HSE predicts that dysprosium iridium silicide (DyIrSi<sub>3</sub>) (space group I4mm) has a magnetic moment of 0.99 Bohr magnetons per atom.

PBEsol0 gives AcCuO₆Te (space group P312, No. 149) (+1.2% [112̄0]/[0001] shear strain) a magnetic moment of 0.22 Bohr magnetons per atom.

MS2 gives VGaF6 (space group R-3) (+1.5% biaxial strain in the (0001) plane) a magnetic moment of 0.25 Bohr magnetons per atom.

r²SCAN predicts that cobalt germanide (Co<sub>5</sub>Ge) (space group P2/m) has a magnetic moment of 1.41 Bohr magnetons per atom.